DFT results

We ran DFT-r2SCAN on BiPO4 (bismuth phosphate) in P2_1/m and found that its net moment is 0.00 μB per atom. When TiInSeBr5 in Pc is calculated with r2SCAN+rVV10, the net moment is 0.00 μB per atom. When PaSiSe in I4/mmm is calculated with DFT-r2SCAN (remark: the magnetic order is undecided), the net moment is 0.05 μB per atom. When FeCrP2 in P2_1/m is calculated with DFT-r2SCAN, the net moment is 0.00 μB per atom. We ran DFT-r2SCAN on CoTiAs in Pnma and found that its net moment is 0.00 μB per atom. When LuNaO2 in P-3m1 is calculated with DFT-PBEsol, the net moment is 0.00 μB per atom. When Ni9Mg2Gd in R-3m is calculated with DFT-r2SCAN, the net moment is 0.32 μB per atom. When Ir3Te4Se2 in P-1 is calculated with DFT-r2SCAN, the net moment is 0.00 μB per atom. When Al4CaSr in F-43m is calculated with DFT-r2SCAN, the net moment is 0.00 μB per atom. We ran DFT-r2SCAN on Nb2Hf2C3 in P4/mmm and found that its net moment is 0.00 μB per atom. When LaPd2Ge2 in I4/mmm is calculated with DFT-r2SCAN, the net moment is 0.00 μB per atom. We ran r2SCAN+rVV10 on ZrAsS in P4/nmm and found that its net moment is 0.00 μB per atom. When AlTh2 in I4/mcm is calculated with DFT-PBE, the net moment is 0.00 μB per atom. We ran r2SCAN+rVV10 on CaAu2 in I4/mmm and found that its net moment is 0.00 μB per atom. We ran DFT-r2SCAN on Rh3GaTe6 in P-31m and found that its net moment is 0.00 μB per atom. We ran DFT-r2SCAN on Cu3LaBa in R-3m and found that its net moment is 0.00 μB per atom. We ran DFT-r2SCAN on Pd2SrAs2 in P4/mmm and found that its net moment is 0.00 μB per atom. We ran DFT (LDA) on GaZn2Se3Br in P1 and found that its net moment is 0.00 μB per atom. We ran r2SCAN+D4 on Hf2N2IBr in P2_1/m and found that its net moment is 0.00 μB per atom. We ran rev-vdW-DF2 on AgSnF7 in P-1 and found that its net moment is 0.00 μB per atom. When zabuyelite (Li2CO3) in C2/c is calculated with DFT-r2SCAN, the net moment is 0.00 μB per atom. When Pd3CsTe2 in R-3m is calculated with r2SCAN+rVV10 (remark: the magnetic order is undecided), the net moment is 0.04 μB per atom. We ran DFT-PBE on Al2Ca3Ge2 in Immm and found that its net moment is 0.00 μB per atom. When Ga5Cu2V in I4/mmm is calculated with DFT-r2SCAN, the net moment is 0.00 μB per atom.